Task: estimate the PET-OMat-S (machine-learned potential) result for Ga4Al4P5As3 [P3m1, no. 156].
Answer: lowest zone-centre optic mode frequency (negative when imaginary) 36.69 cm^-1